Relaxed structures from a DFT study of the etch step (*Ge)GeHCl2 + HCl(g) → *GeH + GeHCl3(g) (HCl breaking the last Ge-Ge back bond) on Ge(111), with one H on each top Ge atom

They can include metastable forms, forms that only their symmetry keeps from distorting, and reference structures, such as a clean host or a free molecule. Many lattices were held, and may come from another functional. Learned potentials proposed many of the starting structures, and made any amorphous part.

A slab (3 Cl, 55 Ge and 19 H atoms), relaxed in r2SCAN+rVV10 with the first 27 atoms held:
77
Lattice="11.9997 0 0 -5.9999 10.3921 0 0 0 27.5" pbc="T T F"
H 0 0 6
H 4 0 6
H 8 0 6
H -2 3.464 6
H 2 3.464 6
H 6 3.464 6
H -4 6.928 6
H 0 6.928 6
H 4 6.928 6
Ge 0 0 7.541
Ge 4 0 7.541
Ge 8 0 7.541
Ge -2 3.464 7.541
Ge 2 3.464 7.541
Ge 6 3.464 7.541
Ge -4 6.928 7.541
Ge 0 6.928 7.541
Ge 4 6.928 7.541
Ge 0 2.309 8.358
Ge 4 2.309 8.358
Ge 8 2.309 8.358
Ge -2 5.773 8.358
Ge 2 5.773 8.358
Ge 6 5.773 8.358
Ge -4 9.237 8.358
Ge 0 9.237 8.358
Ge 4 9.237 8.358
Ge 0 2.31 10.797
Ge 3.999 2.308 10.788
Ge 8.003 2.309 10.79
Ge -1.998 5.772 10.797
Ge 1.998 5.77 10.799
Ge 6.006 5.777 10.8
Ge -3.997 9.238 10.798
Ge -0.002 9.234 10.789
Ge 4.007 9.238 10.801
Ge 2.003 1.156 11.613
Ge 6.001 1.152 11.589
Ge 10.001 1.155 11.616
Ge 0.001 4.617 11.628
Ge 4.005 4.617 11.606
Ge 8.004 4.615 11.615
Ge -1.996 8.08 11.615
Ge 2.002 8.083 11.606
Ge 6.007 8.084 11.636
Ge 5.995 1.149 14.02
Ge 2.009 1.154 14.054
Ge 10 1.155 14.057
Ge 0 4.617 14.075
Ge 4.014 4.596 14.052
Ge 8.005 4.615 14.057
Ge -1.993 8.087 14.058
Ge 1.99 8.1 14.053
Ge 6.042 8.101 14.092
Ge 4.009 0.003 14.846
Ge 7.991 0.018 14.839
Ge 6.017 3.44 14.836
Ge 2.005 3.461 14.848
Ge 4.012 6.93 14.779
Ge 0.006 0.025 14.859
Ge 9.999 3.459 14.857
Ge -3.969 6.912 14.865
Ge 0.004 6.929 14.853
H 4.035 0.015 16.393
H 7.947 0.033 16.383
H 0.016 0.067 16.401
H 6.013 3.385 16.379
H 2.026 3.455 16.398
H 9.995 3.453 16.406
H -3.927 6.898 16.406
H 0.013 6.943 16.403
Ge 3.875 6.831 17.202
H 2.68 6.137 17.866
Cl 5.636 5.873 18.04
Cl 3.93 8.831 18.056
H 6.635 8.516 18.436
Cl -4.224 9.106 18.514

A slab (3 Cl, 55 Ge and 19 H atoms), relaxed in r2SCAN+rVV10 with the first 27 atoms held:
77
Lattice="11.9997 0 0 -5.9999 10.3921 0 0 0 27.5" pbc="T T F"
H 0 0 6
H 4 0 6
H 8 0 6
H -2 3.464 6
H 2 3.464 6
H 6 3.464 6
H -4 6.928 6
H 0 6.928 6
H 4 6.928 6
Ge 0 0 7.541
Ge 4 0 7.541
Ge 8 0 7.541
Ge -2 3.464 7.541
Ge 2 3.464 7.541
Ge 6 3.464 7.541
Ge -4 6.928 7.541
Ge 0 6.928 7.541
Ge 4 6.928 7.541
Ge 0 2.309 8.358
Ge 4 2.309 8.358
Ge 8 2.309 8.358
Ge -2 5.773 8.358
Ge 2 5.773 8.358
Ge 6 5.773 8.358
Ge -4 9.237 8.358
Ge 0 9.237 8.358
Ge 4 9.237 8.358
Ge 0.002 2.308 10.795
Ge 4.005 2.307 10.799
Ge 8.004 2.307 10.794
Ge -1.998 5.774 10.792
Ge 2.006 5.768 10.799
Ge 6 5.768 10.798
Ge -3.997 9.236 10.795
Ge 0.004 9.234 10.792
Ge 4.003 9.235 10.796
Ge 6.007 1.148 11.611
Ge 2.004 1.152 11.612
Ge 10.004 1.151 11.615
Ge 0.002 4.618 11.608
Ge 4.005 4.613 11.636
Ge 8.005 4.616 11.61
Ge -1.994 8.081 11.61
Ge 2.005 8.077 11.609
Ge 6.004 8.078 11.614
Ge -0.004 4.621 14.05
Ge 2.004 1.146 14.054
Ge 6.009 1.141 14.052
Ge 10.004 1.15 14.06
Ge 4.009 4.61 14.09
Ge 8.011 4.617 14.052
Ge -1.997 8.083 14.051
Ge 2.003 8.078 14.051
Ge 6.012 8.079 14.062
Ge 6.026 3.445 14.843
Ge -1.994 3.459 14.848
Ge 1.987 3.456 14.835
Ge -3.987 6.923 14.848
Ge 0.004 6.927 14.843
Ge 4.006 6.933 14.837
Ge -5.994 10.387 14.849
Ge -1.993 10.388 14.845
Ge 2.009 10.382 14.849
H 1.943 3.437 16.387
H 6.074 3.412 16.393
H -1.995 3.463 16.397
H -3.963 6.925 16.395
H 0.01 6.923 16.392
H 3.985 6.976 16.379
H -5.987 10.385 16.399
H -1.99 10.383 16.395
H 2.009 10.377 16.398
H 3.912 4.392 17.229
Ge 4.206 4.954 18.605
Cl 6.046 6.028 18.604
Cl 2.65 6.275 19.208
Cl 4.356 3.386 20.032

A slab (3 Cl, 55 Ge and 19 H atoms), relaxed in r2SCAN+rVV10 with the first 27 atoms held:
77
Lattice="11.9997 0 0 -5.9999 10.3921 0 0 0 27.5" pbc="T T F"
H 0 0 6
H 4 0 6
H 8 0 6
H -2 3.464 6
H 2 3.464 6
H 6 3.464 6
H -4 6.928 6
H 0 6.928 6
H 4 6.928 6
Ge 0 0 7.541
Ge 4 0 7.541
Ge 8 0 7.541
Ge -2 3.464 7.541
Ge 2 3.464 7.541
Ge 6 3.464 7.541
Ge -4 6.928 7.541
Ge 0 6.928 7.541
Ge 4 6.928 7.541
Ge 0 2.309 8.358
Ge 4 2.309 8.358
Ge 8 2.309 8.358
Ge -2 5.773 8.358
Ge 2 5.773 8.358
Ge 6 5.773 8.358
Ge -4 9.237 8.358
Ge 0 9.237 8.358
Ge 4 9.237 8.358
Ge -0.003 2.309 10.796
Ge 3.997 2.307 10.789
Ge 8.003 2.305 10.795
Ge -2.002 5.773 10.791
Ge 2.001 5.773 10.797
Ge 6.003 5.774 10.799
Ge -4.002 9.241 10.797
Ge -0.004 9.234 10.787
Ge 4.005 9.24 10.801
Ge 2 1.158 11.616
Ge 5.998 1.15 11.595
Ge 10.003 1.153 11.632
Ge -0.002 4.619 11.608
Ge 4.003 4.614 11.611
Ge 8.004 4.615 11.612
Ge -2.002 8.081 11.605
Ge 2.001 8.085 11.605
Ge 6.003 8.081 11.631
Ge 5.996 1.149 14.027
Ge -0.003 4.615 14.048
Ge -1.998 8.089 14.045
Ge 2.004 1.153 14.057
Ge 10.001 1.15 14.079
Ge 4.006 4.581 14.059
Ge 8.008 4.616 14.053
Ge 1.985 8.096 14.051
Ge 6.03 8.091 14.085
Ge 4.007 0.001 14.842
Ge 6.023 3.443 14.835
Ge -0.004 6.922 14.834
Ge 4.003 6.916 14.778
Ge 0.009 0.009 14.868
Ge 7.987 0.011 14.851
Ge -1.996 3.463 14.853
Ge 1.988 3.46 14.851
Ge -3.973 6.917 14.856
H 0.045 0.022 16.412
H 7.932 0.029 16.393
H 6.06 3.39 16.375
H -1.99 3.477 16.402
H 1.975 3.47 16.396
H -3.93 6.93 16.4
H 0.002 6.927 16.385
H -1.977 10.382 16.389
Ge 3.862 6.832 17.199
H 2.709 6.079 17.873
Cl 5.653 5.881 18.035
Cl 3.858 8.816 18.056
H 4.692 3.786 18.44
Cl 4.05 2.668 18.53

A slab (3 Cl, 55 Ge and 19 H atoms), relaxed in r2SCAN+rVV10 with the first 27 atoms held:
77
Lattice="11.9997 0 0 -5.9999 10.3921 0 0 0 27.5" pbc="T T F"
H 0 0 6
H 4 0 6
H 8 0 6
H -2 3.464 6
H 2 3.464 6
H 6 3.464 6
H -4 6.928 6
H 0 6.928 6
H 4 6.928 6
Ge 0 0 7.541
Ge 4 0 7.541
Ge 8 0 7.541
Ge -2 3.464 7.541
Ge 2 3.464 7.541
Ge 6 3.464 7.541
Ge -4 6.928 7.541
Ge 0 6.928 7.541
Ge 4 6.928 7.541
Ge 0 2.309 8.358
Ge 4 2.309 8.358
Ge 8 2.309 8.358
Ge -2 5.773 8.358
Ge 2 5.773 8.358
Ge 6 5.773 8.358
Ge -4 9.237 8.358
Ge 0 9.237 8.358
Ge 4 9.237 8.358
Ge -0.004 2.307 10.795
Ge 4.003 2.315 10.794
Ge 8.003 2.307 10.796
Ge -2.001 5.772 10.792
Ge 2.003 5.771 10.797
Ge 5.999 5.773 10.801
Ge -3.998 9.235 10.794
Ge -0.001 9.24 10.791
Ge 4.007 9.243 10.799
Ge 2.004 1.155 11.595
Ge 6.001 1.155 11.61
Ge 10 1.156 11.636
Ge 0.001 4.616 11.607
Ge 4.003 4.62 11.636
Ge 8.001 4.615 11.611
Ge -1.996 8.08 11.609
Ge 2.004 8.084 11.595
Ge 6.004 8.081 11.628
Ge 2.007 1.151 14.027
Ge -0.001 4.609 14.047
Ge -1.993 8.082 14.05
Ge 1.991 8.091 14.035
Ge 5.999 1.151 14.051
Ge 9.999 1.15 14.085
Ge 4.005 4.588 14.094
Ge 8.007 4.614 14.052
Ge 6.034 8.094 14.08
Ge 0.019 0.015 14.847
Ge 1.985 3.445 14.847
Ge 0.006 6.917 14.828
Ge 4.009 6.932 14.798
Ge -2 10.391 14.837
Ge -1.997 3.463 14.858
Ge 6.025 3.451 14.863
Ge -3.975 6.914 14.857
Ge 1.992 10.388 14.854
H 0.082 0.045 16.387
H 1.951 3.408 16.39
H 6.055 3.426 16.409
H -1.994 3.491 16.405
H -3.952 6.904 16.402
H 0.014 6.918 16.379
H -2.008 10.39 16.386
H 1.968 10.36 16.4
Ge 3.862 7.035 17.237
H 2.685 7.776 17.881
Cl 3.878 5.063 18.12
Cl 5.617 8.024 18.109
H 4.661 10.099 18.425
Cl 10.024 0.83 18.508

A slab (3 Cl, 55 Ge and 19 H atoms), relaxed in r2SCAN+rVV10 with the first 27 atoms held:
77
Lattice="11.9997 0 0 -5.9999 10.3921 0 0 0 27.5" pbc="T T F"
H 0 0 6
H 4 0 6
H 8 0 6
H -2 3.464 6
H 2 3.464 6
H 6 3.464 6
H -4 6.928 6
H 0 6.928 6
H 4 6.928 6
Ge 0 0 7.541
Ge 4 0 7.541
Ge 8 0 7.541
Ge -2 3.464 7.541
Ge 2 3.464 7.541
Ge 6 3.464 7.541
Ge -4 6.928 7.541
Ge 0 6.928 7.541
Ge 4 6.928 7.541
Ge 0 2.309 8.358
Ge 4 2.309 8.358
Ge 8 2.309 8.358
Ge -2 5.773 8.358
Ge 2 5.773 8.358
Ge 6 5.773 8.358
Ge -4 9.237 8.358
Ge 0 9.237 8.358
Ge 4 9.237 8.358
Ge 0 2.309 10.792
Ge 4 2.303 10.79
Ge 8 2.311 10.793
Ge -2.002 5.771 10.792
Ge 1.996 5.779 10.796
Ge 6.005 5.775 10.797
Ge -4.001 9.24 10.794
Ge 0.008 9.238 10.794
Ge 4 9.234 10.802
Ge 2 1.157 11.615
Ge 6.003 1.154 11.612
Ge 10.001 1.154 11.61
Ge 0 4.617 11.609
Ge 4 4.615 11.59
Ge 8.002 4.617 11.622
Ge -1.995 8.085 11.592
Ge 2.003 8.082 11.638
Ge 6.004 8.082 11.627
Ge 4.003 4.594 14.026
Ge -1.991 8.089 14.025
Ge 2.004 1.156 14.057
Ge 6.003 1.151 14.052
Ge 10 1.156 14.05
Ge -0.007 4.616 14.05
Ge 8.004 4.616 14.067
Ge 1.983 8.086 14.094
Ge 6.037 8.096 14.079
Ge 1.997 3.468 14.84
Ge 6.003 3.458 14.843
Ge -3.964 6.926 14.843
Ge 4.017 6.916 14.786
Ge -1.995 10.388 14.838
Ge 0 0.017 14.856
Ge 8.006 0.01 14.86
Ge -1.998 3.458 14.856
Ge -0.021 6.916 14.851
H 0.003 0.041 16.402
H 8.007 0.036 16.406
H -1.984 3.454 16.403
H 2.016 3.48 16.39
H 5.972 3.454 16.389
H -3.902 6.947 16.383
H -0.079 6.903 16.394
H -1.991 10.372 16.386
Ge 4.038 6.698 17.216
H 4.143 5.302 17.842
Cl 2.301 7.616 18.117
Cl 5.728 7.786 18.093
H 7.047 5.91 18.448
Cl 7.705 4.8 18.534
